DFT results

According to LDA, CdZnSb3I (Cc) has a shortest distance between two atoms of 2.618 Å. At the PET-MAD-S 1.6 (machine-learned potential) level, the (10-10) facet of Mg₅Au (R32) (9.3 Å slab) shows a surface energy of 0.71 J/m². At the PBE level, an aluminum substitutional (Al(Ge)) (site 1 of 2) in R8 Ge (sublattice concentration 1/32) shows a substitution energy of 0.13 eV. According to vdW-DF-cx, the (010) facet of CoNiCuAl₃ (Amm2) (8.2 Å slab) has a work function of 4.63 eV. At the PBEsol level, the (0001) facet of KMo₃Te₃ (P6₃/m) (4.6 Å slab) shows an electron affinity of 4.47 eV. According to PBEsol, an oxygen dopant on a nitrogen site (O(N)) (next to 4 Nb and 2 Ta) in ordered Ta₀.₅Nb₀.₅N (Pmm2) (sublattice concentration 1/16) has a lattice constant a of 2.869 Å, a lattice constant b of 2.928 Å, a lattice constant c of 5.076 Å, a mean distance from the doped site to its 6 nearest neighbours of 2.236 Å and a change in volume per atom of 0.082 %. At the PBE level, the (11-20) facet of Nb₃VN₄ (P-6m2) (4.4 Å slab) shows a surface energy of 2.79 J/m². According to PBE, Mg₅Zn₂O₇ (C2/m) has an electron effective mass of 0.31 electron masses. At the PET-MAD-S 1.6 (machine-learned potential) level, ordered Ga₀.₂₅Al₀.₇₅As (Pm) shows a shear modulus (Hill average) of 39.71 GPa, a Young's modulus (Hill average) of 99.72 GPa, a Poisson's ratio (Hill average) of 0.256, a Vickers hardness (empirical estimate) of 5.996 GPa, a longitudinal speed of sound in a polycrystal of 5.446 km/s and a transverse speed of sound in a polycrystal of 3.121 km/s. At the MS2 level, the (100) surface of GaPO4 (I-4) (10.0 Å film) shows an ionization energy of 8.59 eV. According to r2SCAN, GeBiInTe₄ (R3m) (remark: doubtful: the gap is so narrow that the bands may be inverted) has a hole mass (harmonic mean over directions) of 0.242 m_e. According to PBE, InTiAs₂ (P3m1) has a volume of 27.0 Å³ per atom.